Formula & Symmetry & Case & Theory & Remark & Result \\
\hline
TiPdZn$_{2}$ intermetallic & F$\bar{4}$3m, No. 216 & (1 1 0) surface plane, 4.3 Å thick film & r2SCAN+SOC & doubtful & density of states within about 0.2 eV of the Fermi energy 0.844 states/eV per atom \\
ScMnRuSi2 & I-4m2 & (100) surface, 7.7 Å film & HSE06 & - & density of states within about 0.2 eV of the Fermi energy 0.348 states/eV per atom; spin polarisation near the Fermi level 23.12 %; maximum spin magnetic moment on a single atom 4.011 μ_B \\
BaRhIrSn$_{2}$ intermetallic & I$\bar{4}$m2, No. 119 & (1 0 0) surface plane, 6.7 Å thick film & r²SCAN & doubtful & density of states within about 0.2 eV of the Fermi energy 0.486 states/eV per atom \\
In$_{2}$AlSb$_{3}$ (indium aluminum antimonide) & Pmmn, No. 59 & (0 0 1) surface plane, 10.5 Å thick film & WC & - & density of states within about 0.2 eV of the Fermi energy 0.370 states/eV per atom \\
(11$\bar{2}$0) Sc$_{3}$Sb$_{2}$S surface & P$\bar{3}$m1, No. 164 & 7.8 Å thick film & LDA & - & density of states within about 0.2 eV of the Fermi energy 0.461 states/eV per atom \\
Ba2As & Fm-3m & (110) surface, 8.2 Å film & vdW-DF2 & - & density of states within about 0.2 eV of the Fermi energy 1.029 states/eV per atom \\
La$_{2}$YSc intermetallic & R3m, No. 160 & - & BLYP & - & density of states within about 0.2 eV of the Fermi energy 1.557 states/eV per atom; Fermi-surface average of v$_{F}$ 2.152 10⁵ m/s \\
Mg$_{4}$Rh$_{3}$Cu intermetallic & I4/mmm, No. 139 & - & HSE06 & - & density of states within about 0.2 eV of the Fermi energy 0.241 states/eV per atom \\
FeCo$_{5}$ intermetallic & P$\bar{3}$m1, No. 164 & - & HSE12s & - & density of states within about 0.2 eV of the Fermi energy 0.337 states/eV per atom; spin polarisation near the Fermi level -39.87 %; maximum spin magnetic moment on a single atom 3.412 μ_B \\
Co$_{5}$Se$_{8}$ (cobalt selenide) & F$\bar{4}$3m, No. 216 & (0 0 1) surface plane, 14.5 Å thick film & PBEsol & - & density of states within about 0.2 eV of the Fermi energy 0.641 states/eV per atom \\
Ag$_{2}$CuZn$_{3}$ intermetallic & Cmmm, No. 65 & (0 1 0) surface plane, 6.3 Å thick film & r²SCAN & - & density of states within about 0.2 eV of the Fermi energy 0.407 states/eV per atom \\
Ta$_{7}$Mo intermetallic & R$\bar{3}$m, No. 166 & (11$\bar{2}$0) surface plane, 9.2 Å thick film & PBEsol & - & density of states within about 0.2 eV of the Fermi energy 1.163 states/eV per atom \\
HfTaSe$_{2}$Te$_{2}$ & Cm, No. 8 & 2D sheet, 1 ML & optB86b-vdW & - & density of states within about 0.2 eV of the Fermi energy 0.488 states/eV per atom \\
BaAl$_{2}$Sn$_{2}$ intermetallic & P4/nmm, No. 129 & (1 0 0) surface plane, 10.1 Å thick film & PBEsol & - & density of states within about 0.2 eV of the Fermi energy 0.386 states/eV per atom \\
AuAg$_{2}$SiSe$_{4}$ & I$\bar{4}$2m, No. 121 & - & PBEsol & - & density of states within about 0.2 eV of the Fermi energy 0.646 states/eV per atom; isotropic shear modulus μ (Hill approximation) 13.90 GPa; aggregate Young's modulus Y (VRH) 38.92 GPa; elastic tensor component C$_{11}$ 75.24 GPa; elastic tensor component C$_{12}$ 61.28 GPa; elastic tensor component C$_{13}$ 58.60 GPa \\
Zr$_{6}$PdIn intermetallic & I4/mmm, No. 139 & (1 0 0) surface plane, 4.4 Å thick film & HSE06 & - & density of states within about 0.2 eV of the Fermi energy 0.704 states/eV per atom \\
Ni$_{3}$Au$_{2}$In$_{2}$ intermetallic & R$\bar{3}$m, No. 166 & (0001) surface plane, 6.7 Å thick film & LDA & doubtful & density of states within about 0.2 eV of the Fermi energy 0.570 states/eV per atom \\
Sr$_{3}$Cu$_{2}$Ga$_{7}$ intermetallic & C2/m, No. 12 & (1 0 0) surface plane, 9.1 Å thick film & r²SCAN & - & density of states within about 0.2 eV of the Fermi energy 0.431 states/eV per atom \\
MoRu$_{2}$Co intermetallic & P$\bar{6}$m2, No. 187 & - & HISS & - & density of states within about 0.2 eV of the Fermi energy 0.606 states/eV per atom; spin polarisation near the Fermi level -29.73 % \\
Ir$_{3}$Si (iridium silicide) & I4/mcm, No. 140 & - & PBEsol & - & density of states within about 0.2 eV of the Fermi energy 0.553 states/eV per atom \\
Mg3Pd2In & P4/mmm & - & PBEsol & - & density of states within about 0.2 eV of the Fermi energy 0.327 states/eV per atom \\
Fe$_{4}$Ni intermetallic & R$\bar{3}$m, No. 166 & - & PBEsol & doubtful & density of states within about 0.2 eV of the Fermi energy 1.380 states/eV per atom; spin polarisation near the Fermi level -1.24 %; maximum spin magnetic moment on a single atom 1.493 μ_B \\
Pd$_{4}$CuSn intermetallic & C2/m, No. 12 & (0 1 0) surface plane, 4.3 Å thick film & SOGGA & doubtful & density of states within about 0.2 eV of the Fermi energy 0.673 states/eV per atom \\
ZrSe$_{2}$ (zirconium diselenide) & P$\bar{6}$m2, No. 187 & 2D sheet, 3 monolayers & LDA & - & density of states within about 0.2 eV of the Fermi energy 0.375 states/eV per atom \\